DFT results

Stillinger-Weber (force field) predicts that ordered Hg0.25Zn0.75S0.75Se0.25 (space group P3m1, No. 156) (remark: without LO-TO splitting) has a highest-frequency Γ mode without LO–TO splitting of 453 cm⁻¹. MACE-MPA-0 (machine-learned potential) predicts that ordered Cd0.5Zn0.5GeO3 (space group R3, No. 146) has a B_0 of 97 GPa. PBEsol predicts that ordered In0.5Ga0.5N (space group P3m1, No. 156) (-1% biaxial strain parallel to (0001)) has a minimum optical phonon frequency ω_min at the Γ point (imaginary modes negative) of 102.5 cm⁻¹. SevenNet-l3i5 (machine-learned potential) predicts that Zn5SSe2Te2 (space group R3m) has an elastic constant C44 of 17.06 GPa. PBEsol+D3 predicts that ordered Mg0.25Zn0.75O (space group Pm, No. 6) has a m_e* of 0.20 m_e. PBE gives Li5As (space group R32) a DOS within ~0.2 eV of E_F of 0.362 states/eV per atom. PBEsol predicts that B2 ScCd has a B_0 of 77 GPa. MACE-MPA-0 (machine-learned potential) predicts that Sr3TiO5 (space group I4/mcm, No. 140) has an elastic constant C44 of 36.05 GPa, a polycrystalline Poisson's ratio ν (Hill average) of 0.281, a longitudinal wave velocity of the polycrystalline aggregate of 5.139 km s⁻¹, a polycrystalline transverse sound velocity of 2.835 km s⁻¹ and a Debye temperature from elastic wave velocities of 375.4 K. revPBE+D3(BJ) predicts that Ga3Al2BN6 (space group Cm, No. 8) (pressurized to 6 GPa) has a calculated band gap of 3.26 eV. PBEsol gives ScTaCd2As2 (space group F222, No. 22) (remark: doubtful) a density of 9.026 g/cm³. PBE gives RuCoNi2Al4 (space group R-3m, No. 166) an atomic volume of 12.4 Å3/atom. In experiments on unstrained YMnO3 (hexagonal YMnO3 type, P63cm), the ordered moment is 3.5 μB (for Mn, neutron diffraction). PBE gives YMnO3 (space group R-3c, No. 167) (lattice parameters set to LaMnO3 values) a largest single-site spin moment (m_max) of 3.358 μ_B.